Relaxed structures from a DFT study of Be on Mg's site in MgZnSe2 (P-4m2)

They can include metastable forms and reference structures, such as a clean host or a free molecule. Learned potentials proposed many of the starting structures, and made any amorphous part.

A periodic cell (BeMg11Se24Zn12), relaxed in r2SCAN+rVV10 with forces of up to 0.16 eV/Å left:
48
Lattice="-4.0806 -8.1612 -5.8158 4.0806 -8.1612 5.8158 -8.1612 4.0806 5.8158" pbc="T T T"
Zn -6.094 -6.164 -2.993
Se -6.144 -4.127 -1.567
Se -2.063 -4.128 -1.565
Se -2.052 -12.192 -1.546
Se -6.115 -8.166 -1.546
Se -2.056 -8.167 -1.527
Mg -0.003 -12.267 -0.001
Mg -4.086 -12.227 -0.001
Mg -4.095 -8.188 0.019
Mg -0.002 -8.163 0.01
Mg -8.207 -4.097 -0.029
Mg -4.104 -4.098 -0.026
Mg -0.023 -4.054 -0.01
Se -0.011 -14.474 1.341
Se -0.002 -1.849 1.335
Se -8.155 -6.126 1.511
Se -4.071 -6.128 1.524
Se 0.05 -6.109 1.545
Se -8.161 -2.055 1.5
Se -4.089 -2.049 1.498
Se -4.114 -10.219 1.579
Se 0.032 -10.212 1.553
Zn -10.242 -6.08 2.831
Zn -10.245 -2.092 2.832
Zn -2.003 -1.996 2.818
Zn -2.031 -10.208 2.914
Zn -6.117 -6.126 2.909
Zn -2.015 -6.116 2.898
Zn -6.125 -2.043 2.9
Zn -6.162 -10.237 2.987
Zn 2.079 -10.167 2.974
Zn 2.087 -6.141 2.977
Se -2.014 -4.035 4.235
Se -6.108 -8.156 4.313
Se -1.988 -8.155 4.298
Se -6.122 -4.082 4.292
Se -6.131 -0.007 4.296
Se -6.334 -12.242 4.464
Se 2.239 -8.156 4.456
Mg -4.047 -8.151 5.822
Be 4.074 -8.161 5.815
Mg 0.061 -8.138 5.837
Mg -4.054 -4.068 5.789
Mg -4.078 -0.011 5.808
Se -4.077 -6.099 7.343
Se -0.05 -6.093 7.367
Se -4.071 -2.048 7.352
Zn -2.087 -6.081 8.797

A periodic cell (BeMg11Se24Zn12, charge +2), relaxed in r2SCAN+rVV10:
48
Lattice="-4.0806 -8.1612 -5.8158 4.0806 -8.1612 5.8158 -8.1612 4.0806 5.8158" pbc="T T T"
Zn -6.389 -6.203 -2.93
Se -2.17 -12.021 -1.603
Se -6.096 -8.184 -1.571
Se -6.126 -4.167 -1.597
Se -2.019 -8.172 -1.488
Se -2.015 -4.132 -1.463
Mg -8.118 -8.197 -0.002
Mg -4.104 -8.154 0.031
Be -12.042 -4.274 0.005
Mg -4.145 -4.155 -0.001
Mg -8.154 -4.14 -0.024
Se -0.605 -14.563 0.894
Se 0.038 -1.88 1.381
Se -0.053 -10.318 1.519
Se -8.09 -6.146 1.507
Se -4.031 -2.08 1.471
Se -8.049 -2.042 1.453
Se -4.128 -10.188 1.584
Se 0.065 -6.157 1.584
Se -4.033 -6.14 1.555
Zn -10.158 -5.986 2.762
Zn -1.996 -2.029 2.837
Zn -2.1 -10.247 2.937
Zn -6.072 -6.146 2.919
Zn -1.997 -6.109 2.93
Zn -6.021 -2.078 2.894
Zn -6.148 -10.22 2.989
Zn -9.596 -2.088 3.237
Se -2.051 -4.042 4.245
Se -6.071 -8.169 4.333
Se -1.919 -8.186 4.263
Se -6.127 -4.1 4.281
Se -6.103 -0.062 4.311
Se -6.267 -12.249 4.46
Se 2.331 -7.578 4.914
Mg -8.245 -8.115 5.59
Mg -3.97 -8.119 5.774
Mg -4.088 -4.037 5.784
Mg -0.075 -4.014 5.827
Mg -8.104 -4.128 5.868
Mg -8.079 0.002 5.893
Mg -0.059 -8.101 5.982
Se -4.086 -6.088 7.349
Se -0.246 -6.025 7.398
Se -4.064 -2.051 7.389
Zn -6.127 -6.671 8.357
Zn -6.063 -1.803 8.729
Zn -2.168 -6.128 8.9

A periodic cell (BeMg23Se48Zn24), relaxed in r2SCAN+rVV10:
96
Lattice="0 8.1612 11.6317 8.1612 -12.2419 0 8.1612 12.2419 0" pbc="T T T"
Mg 8.156 -8.226 0
Mg 8.152 -4.098 0.001
Mg 12.302 0.007 -0.001
Mg 4.081 4.086 0.001
Mg 8.155 4.111 0.013
Se 8.153 -10.407 1.37
Se 8.155 10.41 1.37
Se 8.158 -6.166 1.515
Se 4.088 -2.039 1.512
Se 8.16 -2.044 1.518
Se 12.234 -2.036 1.514
Se 4.084 2.043 1.518
Se 12.229 2.047 1.519
Se 8.158 2.055 1.531
Se 4.077 6.126 1.526
Se 12.237 6.129 1.527
Se 8.156 6.183 1.526
Zn 2.002 1.982 2.832
Zn 14.309 1.998 2.838
Zn 6.151 10.251 2.835
Zn 10.167 10.252 2.826
Zn 6.12 -6.125 2.904
Zn 10.196 -6.13 2.905
Zn 6.121 -2.041 2.905
Zn 10.2 -2.041 2.907
Zn 6.113 2.047 2.917
Zn 10.198 2.054 2.924
Zn 6.115 6.139 2.911
Zn 10.198 6.145 2.911
Se 2.007 4.036 4.234
Se 14.307 4.05 4.243
Se 10.179 8.215 4.247
Se 6.118 -4.083 4.29
Se 10.198 -4.087 4.289
Se 2.035 -0.008 4.284
Se 6.114 -0.002 4.294
Se 10.197 0 4.292
Se 14.278 -0.002 4.284
Se 6.098 4.1 4.302
Se 10.207 4.107 4.305
Se 6.137 8.208 4.251
Mg 8.158 -8.163 5.805
Mg 8.157 -4.079 5.821
Mg 4.076 -0.021 5.829
Mg 8.156 -0.003 5.821
Mg 12.235 -0.024 5.827
Mg 4.032 4.099 5.812
Mg 8.152 4.092 5.817
Mg 12.275 4.099 5.813
Mg 4.09 8.178 5.806
Mg 8.159 8.183 5.798
Mg 12.224 8.182 5.805
Mg 8.156 12.244 5.811
Se 8.153 -6.121 7.344
Se 4.075 2.045 7.328
Se 8.158 2.045 7.334
Se 12.241 2.042 7.326
Se 8.164 6.144 7.331
Se 8.165 10.207 7.346
Se 8.155 14.285 7.337
Se 8.156 -2.044 7.354
Se 4.032 6.152 7.368
Se 12.283 6.155 7.364
Se 4.046 10.179 7.392
Se 12.278 10.182 7.391
Zn 6.116 2.045 8.709
Zn 10.201 2.043 8.711
Zn 6.112 6.13 8.705
Zn 10.213 6.131 8.715
Zn 6.12 10.204 8.726
Zn 10.208 10.207 8.733
Zn 6.115 14.285 8.714
Zn 10.198 14.286 8.712
Zn 6.165 -2.068 8.799
Zn 10.153 -2.066 8.794
Zn 1.986 6.156 8.792
Zn 14.322 6.16 8.793
Se 6.116 0.015 10.111
Se 10.198 0.015 10.112
Se 2.034 4.074 10.109
Se 6.117 4.086 10.092
Se 10.189 4.083 10.096
Se 14.274 4.077 10.111
Se 6.084 8.161 10.11
Se 10.237 8.165 10.112
Se 6.121 12.25 10.105
Se 10.191 12.256 10.108
Se 1.843 8.164 10.257
Se 14.479 8.163 10.264
Be 8.162 -4.08 11.625
Mg 4.08 4.08 11.625
Mg 12.225 4.082 11.627
Mg 4.019 8.163 11.627
Mg 8.161 8.168 11.623
Mg 12.232 12.256 11.63
Mg 8.153 16.395 11.628

A periodic cell (BeMg23Se48Zn24, charge +2), relaxed in r2SCAN+rVV10:
96
Lattice="0 8.1612 11.6317 8.1612 -12.2419 0 8.1612 12.2419 0" pbc="T T T"
Mg 4.098 -4.058 0.003
Mg 8.145 -4.099 0.008
Mg 12.191 -4.049 0.003
Be 0.261 -0.211 0.04
Mg 4.076 -0.019 0.01
Mg 8.179 0.007 0.011
Mg 8.138 4.132 0.028
Mg 12.155 4.171 0.009
Mg 8.204 8.21 0.014
Mg 12.179 0.073 0.146
Se 7.556 -10.526 0.902
Se 8.211 10.351 1.425
Se 8.15 -6.184 1.513
Se 4.121 -2.029 1.535
Se 8.172 -2.046 1.524
Se 12.247 -2.023 1.532
Se 4.11 2.061 1.494
Se 8.107 2.063 1.524
Se 4.104 6.162 1.524
Se 8.156 6.185 1.541
Se 12.037 2.145 1.558
Se 12.218 6.173 1.552
Zn 10.21 -6.074 2.848
Zn 6.104 -6.111 2.888
Zn 6.155 -2.025 2.927
Zn 10.19 -2.036 2.924
Zn 14.002 2 2.937
Zn 6.136 2.06 2.947
Zn 6.129 6.164 2.931
Zn 10.184 6.175 2.931
Zn 10.244 10.213 2.862
Zn 6.145 10.253 2.861
Zn 10.048 2.078 2.996
Zn 2.551 2.037 3.271
Se 14.295 4.056 4.236
Se 6.13 -4.085 4.286
Se 10.195 -4.084 4.294
Se 6.098 0.006 4.316
Se 10.176 0.003 4.311
Se 14.264 0.01 4.294
Se 2.015 4.125 4.276
Se 6.085 4.12 4.302
Se 10.155 4.141 4.317
Se 6.138 8.23 4.265
Se 10.203 8.226 4.298
Se 10.191 12.216 4.328
Mg 8.147 -4.052 5.811
Mg 8.142 0.01 5.838
Mg 8.123 4.135 5.835
Mg 12.223 4.078 5.773
Mg 16.305 4.073 5.807
Mg 4.06 4.167 5.845
Mg 4.089 8.191 5.804
Mg 8.157 8.207 5.816
Mg 12.264 8.202 5.806
Mg 4.096 -0.04 5.89
Mg 12.207 -0.016 5.854
Mg 8.126 12.287 5.851
Se 4.038 2.082 7.295
Se 8.145 2.072 7.324
Se 12.24 2.065 7.337
Se 12.221 6.142 7.338
Se 8.172 -6.098 7.353
Se 8.155 -2.043 7.384
Se 4.047 6.187 7.386
Se 8.147 6.176 7.352
Se 4.042 10.183 7.394
Se 8.157 10.233 7.352
Se 12.285 10.165 7.442
Se 8.139 14.326 7.364
Zn 14.274 5.679 8.437
Zn 6.085 2.196 8.646
Zn 10.186 2.06 8.693
Zn 6.113 6.194 8.742
Zn 6.113 10.217 8.735
Zn 6.097 14.255 8.74
Zn 10.196 14.294 8.714
Zn 10.171 -2.061 8.79
Zn 6.171 -1.781 8.751
Zn 2.034 6.112 8.802
Zn 10.159 6.119 8.753
Zn 10.178 10.22 8.754
Se 10.197 0.012 10.096
Se 6.019 0.211 10.087
Se 2.053 4.073 10.12
Se 10.18 4.079 10.1
Se 6.118 4.155 10.099
Se 6.118 8.207 10.136
Se 10.258 8.167 10.121
Se 6.11 12.251 10.123
Se 10.152 12.269 10.101
Se 1.912 8.132 10.248
Se 6.121 16.303 10.168
Se 14.589 8.731 10.721
Mg 8.1 0.051 11.488
Mg 4.069 12.302 11.628

A periodic cell (BeMg11Se24Zn12, charge +2), relaxed in HSE06 with forces of up to 0.21 eV/Å left:
48
Lattice="-4.0806 -8.1612 -5.8158 4.0806 -8.1612 5.8158 -8.1612 4.0806 5.8158" pbc="T T T"
Zn -6.388 -6.207 -2.929
Se -2.169 -12.03 -1.581
Se -6.096 -8.182 -1.554
Se -6.125 -4.169 -1.591
Se -2.019 -8.183 -1.481
Se -2.016 -4.128 -1.45
Mg -4.157 -12.172 0.012
Mg -8.122 -8.197 0
Mg -4.1 -8.156 0.032
Be -12.042 -4.275 0.003
Mg -4.146 -4.154 0.004
Mg -8.155 -4.14 -0.022
Se -0.621 -14.569 0.866
Se -8.052 -2.04 1.445
Se 0.041 -1.878 1.369
Se -0.06 -10.316 1.503
Se -8.089 -6.146 1.5
Se -4.042 -6.141 1.549
Se -4.029 -2.081 1.47
Se -4.131 -10.186 1.581
Se 0.067 -6.159 1.579
Zn -10.159 -5.999 2.766
Zn -1.992 -2.021 2.839
Zn -2.099 -10.242 2.94
Zn -6.076 -6.141 2.923
Zn -2.003 -6.111 2.926
Zn -6.024 -2.076 2.892
Zn -6.152 -10.222 2.993
Zn -9.598 -2.088 3.242
Se -2.051 -4.041 4.247
Se -6.069 -8.167 4.337
Se -1.92 -8.181 4.279
Se -6.125 -4.094 4.287
Se -6.102 -0.065 4.318
Se -6.269 -12.257 4.468
Se 2.337 -7.554 4.937
Mg -8.241 -8.12 5.589
Mg -3.975 -8.116 5.776
Mg -4.089 -4.038 5.781
Mg -8.104 -4.125 5.862
Mg -8.073 0 5.893
Mg -0.052 -8.101 5.987
Se -4.079 -6.086 7.336
Se -0.237 -6.024 7.384
Se -4.06 -2.054 7.377
Zn -6.127 -6.685 8.342
Zn -6.058 -1.797 8.725
Zn -2.162 -6.133 8.893

A periodic cell (BeMg11Se24Zn12), relaxed in HSE06:
48
Lattice="-4.0806 -8.1612 -5.8158 4.0806 -8.1612 5.8158 -8.1612 4.0806 5.8158" pbc="T T T"
Zn -6.094 -6.164 -2.991
Se -6.143 -4.127 -1.562
Se -2.064 -4.128 -1.56
Se -2.052 -12.192 -1.54
Se -6.115 -8.166 -1.541
Se -2.056 -8.167 -1.522
Mg -0.003 -12.267 -0.001
Mg -4.087 -12.227 -0.001
Mg -4.096 -8.188 0.019
Mg -0.001 -8.163 0.01
Mg -8.206 -4.098 -0.03
Mg -4.104 -4.098 -0.026
Mg -0.023 -4.054 -0.01
Se -0.012 -14.474 1.336
Se -0.003 -1.849 1.33
Se 0.031 -10.212 1.549
Se -8.155 -6.127 1.505
Se -4.07 -6.128 1.519
Se 0.049 -6.109 1.54
Se -8.161 -2.055 1.495
Se -4.088 -2.049 1.493
Se -4.113 -10.22 1.574
Zn -10.242 -6.08 2.83
Zn -10.245 -2.092 2.831
Zn -2.004 -1.996 2.82
Zn -2.031 -10.208 2.916
Zn -6.117 -6.125 2.908
Zn -2.015 -6.117 2.9
Zn -6.125 -2.042 2.898
Zn -6.161 -10.236 2.986
Zn 2.078 -10.168 2.973
Zn 2.087 -6.141 2.976
Se -2.013 -4.035 4.24
Se -6.107 -8.155 4.317
Se -1.988 -8.155 4.303
Se -6.121 -4.08 4.296
Se -6.13 -0.007 4.3
Se -6.333 -12.242 4.468
Se 2.238 -8.156 4.461
Mg -4.045 -8.152 5.821
Be 4.074 -8.161 5.815
Mg 0.06 -8.138 5.837
Mg -4.053 -4.068 5.788
Mg -4.077 -0.012 5.807
Se -4.078 -6.099 7.338
Se -4.072 -2.048 7.346
Se -0.049 -6.094 7.362
Zn -2.087 -6.08 8.795

A periodic cell (BeMg11Se24Zn12, charge +2), relaxed in DD-RSH-CAM with forces of up to 0.21 eV/Å left:
48
Lattice="-4.0806 -8.1612 -5.8158 4.0806 -8.1612 5.8158 -8.1612 4.0806 5.8158" pbc="T T T"
Zn -6.381 -6.206 -2.926
Se -2.173 -12.036 -1.569
Se -6.125 -4.166 -1.574
Se -6.095 -8.183 -1.538
Se -2.02 -8.187 -1.461
Se -2.017 -4.118 -1.434
Mg -4.16 -12.17 0.013
Mg -8.121 -8.198 0
Mg -4.1 -8.156 0.032
Be -12.036 -4.28 0.003
Mg -4.145 -4.154 0.003
Mg -8.153 -4.138 -0.02
Se -0.614 -14.571 0.854
Se -8.06 -2.038 1.431
Se 0.039 -1.881 1.358
Se -0.063 -10.317 1.489
Se -8.09 -6.147 1.485
Se -4.044 -6.141 1.533
Se -4.026 -2.081 1.452
Se -4.13 -10.184 1.565
Se 0.063 -6.159 1.56
Zn -10.16 -6 2.769
Zn -1.993 -2.023 2.842
Zn -2.099 -10.24 2.94
Zn -6.077 -6.142 2.923
Zn -2.005 -6.11 2.924
Zn -6.024 -2.076 2.887
Zn -6.15 -10.221 2.991
Zn -9.608 -2.088 3.241
Se -1.918 -8.179 4.292
Se -6.128 -4.092 4.302
Se -2.053 -4.042 4.263
Se -6.102 -0.066 4.331
Se -6.07 -8.168 4.356
Se -6.264 -12.255 4.479
Se 2.34 -7.562 4.949
Mg -8.245 -8.119 5.588
Mg -3.972 -8.117 5.775
Mg -4.089 -4.037 5.781
Mg -8.105 -4.129 5.864
Mg -8.076 0.001 5.892
Mg -0.051 -8.1 5.987
Se -4.075 -6.085 7.317
Se -0.231 -6.022 7.37
Se -4.06 -2.055 7.36
Zn -6.126 -6.668 8.351
Zn -6.061 -1.805 8.722
Zn -2.161 -6.132 8.889

A periodic cell (BeMg11Se24Zn12), relaxed in DD-RSH-CAM:
48
Lattice="-4.0806 -8.1612 -5.8158 4.0806 -8.1612 5.8158 -8.1612 4.0806 5.8158" pbc="T T T"
Zn -6.094 -6.164 -2.991
Se -2.052 -12.192 -1.528
Se -6.115 -8.166 -1.528
Se -2.056 -8.168 -1.51
Se -6.143 -4.127 -1.549
Se -2.063 -4.128 -1.548
Mg -0.003 -12.267 -0.001
Mg -4.086 -12.227 -0.001
Mg -4.095 -8.188 0.019
Mg -0.001 -8.163 0.01
Mg -8.207 -4.098 -0.03
Mg -4.103 -4.098 -0.026
Mg -0.023 -4.054 -0.01
Se -0.012 -14.474 1.323
Se -0.003 -1.849 1.317
Se 0.031 -10.212 1.536
Se -8.155 -6.127 1.493
Se -4.07 -6.128 1.507
Se 0.049 -6.109 1.527
Se -8.161 -2.055 1.482
Se -4.089 -2.049 1.48
Se -4.113 -10.22 1.562
Zn -10.243 -6.08 2.83
Zn -10.246 -2.092 2.831
Zn -2.003 -1.996 2.82
Zn -2.031 -10.208 2.916
Zn -6.118 -6.124 2.908
Zn -2.015 -6.116 2.9
Zn -6.125 -2.042 2.899
Zn -6.162 -10.236 2.986
Zn 2.078 -10.168 2.973
Zn 2.087 -6.141 2.976
Se -6.107 -8.155 4.33
Se -1.988 -8.155 4.316
Se -6.121 -4.08 4.309
Se -2.013 -4.035 4.253
Se -6.13 -0.006 4.313
Se -6.334 -12.241 4.481
Se 2.239 -8.156 4.473
Mg -4.046 -8.152 5.821
Be 4.074 -8.161 5.814
Mg 0.061 -8.138 5.837
Mg -4.053 -4.068 5.788
Mg -4.077 -0.012 5.807
Se -4.078 -6.099 7.325
Se -0.049 -6.094 7.35
Se -4.072 -2.048 7.334
Zn -2.087 -6.08 8.795
